Formula, Method, "Shortest interfacial Ti–N bond, adsorbate Ti to surface N [Å]", Minimum Ti(ads)-Ti(surf) bond distance [Å], "Shortest interfacial Cl–Ti bond, adsorbate Cl to surface Ti [Å]", "Shortest interfacial N–Ti bond, adsorbate N to surface Ti [Å]", max. Ti-C bond length (adsorbate) [Å], Longest C–C bond in the adsorbed species [Å]
Ti(NH2)CpCl2 adsorbed on N/Ti-terminated TiN(100), rev-vdW-DF2, 2.10, 3.03, 2.45, 2.12, 2.44, 1.42